amorphous Ga-Zn-O with Ga:Zn = 5:1, O atom (bonded to 3 Ga; 2.16 Å from the defect) at an O vacancy (charge +2; the missing O was bonded to 3 Ga; nearest metals Ga at 2.2 Å, Ga at 2.3 Å, Ga at 2.4 Å, Ga at 2.9 Å and Ga at 3.3 Å)
functional: DFT (r2SCAN)
remark: not checked against measurements; a learned potential made the glass; without the cell's charged background, about 0.2 eV higher per unit of positive charge; with the core hole its sign may differ
initial-state O 1s binding-energy shift (relative to its element's mean in the defect-free film): 0.70 eV
initial-state O 1s binding-energy shift (relative to the same atom without the defect): 0.95 eV

amorphous In-Ga oxide (In:Ga = 1:2), O atom (bonded to 1 In and 3 Ga; to 1 In and 2 Ga without the defect; 2.50 Å from the defect) at an O vacancy holding one H (charge +1; as H on metal; the missing O was bonded to 3 Ga; nearest metals Ga at 1.7 Å, Ga at 1.9 Å, Ga at 2.2 Å, In at 3.2 Å and Ga at 3.7 Å)
functional: DFT (r2SCAN)
remark: not checked against measurements; a learned potential made the glass; includes a lasting rearrangement of the glass; without the cell's charged background, about 0.2 eV higher per unit of positive charge; with the core hole its sign may differ
initial-state O 1s binding-energy shift (relative to its element's mean in the defect-free film): 0.07 eV
initial-state O 1s binding-energy shift (relative to the same atom without the defect): -0.14 eV

amorphous Ga-Zn-O with Ga:Zn = 2:1, O atom (neighbours Ga at 1.80 Å (which has 4 O), Ga at 1.85 Å (3 O), Zn at 1.91 Å (4 O); 2.83 Å from the defect) at an O vacancy holding two H (charge 0; as two H on metals; the missing O was bonded to 3 Ga; nearest metals Ga at 1.8 Å, Ga at 2.1 Å, Ga at 2.2 Å, Zn at 3.4 Å and Ga at 3.5 Å)
functional: DFT (r2SCAN)
remark: not checked against measurements; a learned potential made the glass; with the core hole its sign may differ
initial-state O 1s binding-energy shift (relative to its element's mean in the defect-free film): -0.59 eV
initial-state O 1s binding-energy shift (relative to the same atom without the defect): -0.45 eV

amorphous Ga-Zn-O with Ga:Zn = 1:2, O atom (bonded to 2 Ga and 2 Zn; 2.75 Å from the defect) at an O vacancy (charge 0; the missing O was bonded to 1 Ga and 2 Zn; nearest metals Ga at 1.5 Å, Zn at 1.5 Å, Zn at 1.9 Å, Ga at 3.0 Å and Zn at 3.3 Å)
functional: DFT (r2SCAN)
remark: not checked against measurements; a learned potential made the glass; with the core hole its sign may differ
initial-state O 1s binding-energy shift (relative to its element's mean in the defect-free film): 0.69 eV
initial-state O 1s binding-energy shift (relative to the same atom without the defect): -0.12 eV

non-crystalline In–Ga–Zn oxide with [In]:[Ga]:[Zn] = 1:3:6, O atom (of a hydroxyl; neighbours Ga at 1.86 Å (which has 4 O), Zn at 1.97 Å (4 O); H at 1.018 Å; 1.02 Å from the defect) at interstitial H (charge +1; as a hydroxyl; nearest metals Ga at 2.2 Å, Zn at 2.3 Å, Zn at 2.3 Å, Zn at 2.7 Å and Zn at 2.8 Å)
functional: DFT (r2SCAN)
remark: not checked against measurements; a learned potential made the glass; includes a lasting rearrangement of the glass; without the cell's charged background, about 0.2 eV higher per unit of positive charge; with the core hole its sign may differ
initial-state O 1s binding-energy shift (relative to its element's mean in the defect-free film): 0.52 eV
initial-state O 1s binding-energy shift (relative to the same atom without the defect): 1.07 eV

amorphous Ga-Zn oxide (Ga:Zn = 1:1), O atom (bonded to 1 Ga and 2 Zn; 3.21 Å from the defect) at an O vacancy holding one H (charge -1; as H on metal; the missing O was bonded to 1 Ga and 3 Zn; nearest metals Ga at 1.8 Å, Zn at 2.6 Å, Zn at 2.6 Å, Zn at 2.7 Å and Ga at 2.8 Å)
functional: DFT (r2SCAN)
remark: not checked against measurements; a learned potential made the glass; metals trap two of the electrons; includes a lasting rearrangement of the glass; without the cell's charged background, about 0.2 eV higher per unit of positive charge; with the core hole its sign may differ
initial-state O 1s binding-energy shift (relative to its element's mean in the defect-free film): -0.37 eV
initial-state O 1s binding-energy shift (relative to the same atom without the defect): 0.01 eV

amorphous Ga2O3, O atom (bonded to 3 Ga; 4.00 Å from the defect) at an O vacancy holding one H (charge -1; as H on metal; the missing O was bonded to 3 Ga; nearest metals Ga at 1.4 Å, Ga at 1.7 Å, Ga at 2.1 Å, Ga at 3.1 Å and Ga at 3.5 Å)
functional: DFT (r2SCAN)
remark: not checked against measurements; a learned potential made the glass; metals trap two of the electrons; without the cell's charged background, about 0.2 eV higher per unit of positive charge; with the core hole its sign may differ
initial-state O 1s binding-energy shift (relative to its element's mean in the defect-free film): 0.20 eV
initial-state O 1s binding-energy shift (relative to the same atom without the defect): -0.18 eV

amorphous In-Zn-O with In:Zn = 1:2, O atom (bonded to 1 In and 2 Zn; to 2 In and 2 Zn without the defect; 3.00 Å from the defect) at an O vacancy holding one H (charge -1; as H on metal; the missing O was bonded to 4 Zn; nearest metals Zn at 1.7 Å, Zn at 1.7 Å, Zn at 1.9 Å, Zn at 2.3 Å and Zn at 3.2 Å)
functional: DFT (r2SCAN)
remark: not checked against measurements; a learned potential made the glass; it may ionize in a larger cell; metals trap two of the electrons, and in HSE06 such forms are almost never as stable as charge +1; without the cell's charged background, about 0.2 eV higher per unit of positive charge; with the core hole its sign may differ
initial-state O 1s binding-energy shift (relative to its element's mean in the defect-free film): -0.04 eV
initial-state O 1s binding-energy shift (relative to the same atom without the defect): -0.20 eV